DFT results

Formula	Symmetry	System	Theory	E_surf [J/m^2]
tungsten digermanide(001)	I4/mmm	terminated by Ge over W	DFT (r2SCAN)	1.67